Hf₂MgO₅ (001) surface [Cmcm, no. 63], film thickness 15.5 Å / r2SCAN+rVV10 / ionization potential: 5.7 eV
SnGeTe₂ (010) surface [Cm, no. 8], film thickness 4.3 Å / HSE06 / ionization potential: 4.7 eV